{"compound": "(110) W₂NbGe₂Si₄ surface", "space_group": "I4mm, #107", "system": "film 9.2 angstroms in thickness", "method": "DFT (PBEsol)", "work function Φ [eV]": 4.4}
{"compound": "(100) AuCoHf₂ surface", "space_group": "P2₁/m, #11", "system": "film 10.0 angstroms in thickness", "method": "HISS", "work function Φ [eV]": 4.4}
{"compound": "(100) Cu₅Mg surface", "space_group": "C2/m, #12", "system": "film 11.6 angstroms in thickness", "method": "WC", "work function Φ [eV]": 4.1}
{"compound": "(110) ZnAu₃Y₄ surface", "space_group": "P4/mmm, #123", "system": "film 10.1 angstroms in thickness", "method": "r2SCAN meta-GGA", "work function Φ [eV]": 3.4}
{"compound": "AlW", "system": "(001)-oriented slab, ≈11-Å-thick layer", "method": "HSE06 hybrid DFT", "work function Φ [eV]": 3.9}
{"compound": "(100) NiMnSrAs₂ surface", "space_group": "I4̄m2, #119", "system": "film 6.0 angstroms in thickness", "method": "DFT-LDA", "work function Φ [eV]": 3.6}
{"compound": "(101̄0) ZnCoZr surface", "space_group": "P6̄2m, #189", "system": "film 11.7 angstroms in thickness", "method": "HSE06 hybrid DFT", "work function Φ [eV]": 3.5}
{"compound": "Sc2TiAs3", "space_group": "I4/mmm", "system": "(110) surface, 5.3 Å film", "method": "HSE06 hybrid DFT", "remark": "doubtful", "work function Φ [eV]": 3.9}
{"compound": "TiHf₂Se₆", "system": "antimony-on-titanium substitution in a sheet, site fraction 1/4", "method": "DFT-LDA", "work function Φ [eV]": 6.0}
{"compound": "Zr3Ta2C5", "space_group": "C2/m", "system": "(100) surface, 4.7 Å film", "method": "HSE06 hybrid DFT", "work function Φ [eV]": 4.8}
{"compound": "(112̄0) PdBa₂Ge surface", "space_group": "R3m, #160", "system": "film 6.7 angstroms in thickness", "method": "r2SCAN meta-GGA", "work function Φ [eV]": 2.6}
{"compound": "Ti4Ru5Sn", "space_group": "P4/mmm", "system": "(101) surface, 9.0 Å film", "method": "r2SCAN meta-GGA", "work function Φ [eV]": 3.7}
{"compound": "(100) Pt₈Ge surface", "space_group": "I4/mmm, #139", "system": "film 16.5 angstroms in thickness", "method": "r2SCAN+SOC", "work function Φ [eV]": 5.1}
{"compound": "Mg2NiAg", "space_group": "P4/mmm", "system": "(110) surface, 6.5 Å film", "method": "r2SCAN meta-GGA", "work function Φ [eV]": 4.0}
{"compound": "(100) In₃Ni₇ surface", "space_group": "C2/m, #12", "system": "film 6.5 angstroms in thickness", "method": "DFT (PBEsol)", "work function Φ [eV]": 4.3}
{"compound": "(101̄0) PbPdLa surface", "space_group": "P6̄2m, #189", "system": "film 20.1 angstroms in thickness", "method": "HSE06 hybrid DFT", "work function Φ [eV]": 2.9}
{"compound": "(110) Ni₅Ir₄ surface", "space_group": "I4/mmm, #139", "system": "film 5.5 angstroms in thickness", "method": "HSE06 hybrid DFT", "work function Φ [eV]": 5.1}
{"compound": "PdRh₄", "system": "(001)-oriented slab, roughly 14 Å in thickness, a {110} face of the cubic parent, outermost rhodium substituted with cobalt", "method": "HISS", "remark": "doubtful", "work function Φ [eV]": 4.4}
{"compound": "(001) ordered Zr₀.₂Ti₀.₈ surface", "space_group": "I4/m, #87", "system": "film 8.3 angstroms in thickness", "method": "HSEsol", "work function Φ [eV]": 3.9}
{"compound": "Hf4SnC2Se", "space_group": "P-6m2", "system": "(11-20) surface, 8.4 Å film", "method": "r2SCAN+SOC", "work function Φ [eV]": 3.7}
{"compound": "WMo4S4Se6", "system": "As substituting for S (site 4 of 4) in a sheet, 25% As", "method": "DFT (PBEsol)", "remark": "doubtful", "work function Φ [eV]": 5.6}
{"compound": "(010) tungsten diarsenide surface", "space_group": "Cmc2₁, #36", "system": "film 11.7 angstroms in thickness", "method": "DFT-LDA", "work function Φ [eV]": 5.0}
{"compound": "(110) In₄RhSc₅ surface", "space_group": "P4/mmm, #123", "system": "film 8.9 angstroms in thickness", "method": "HSE06 hybrid DFT", "work function Φ [eV]": 3.9}
{"compound": "(001) CrW surface", "space_group": "Imma, #74", "system": "film 12.8 angstroms in thickness", "method": "HISS+SOC", "work function Φ [eV]": 5.0}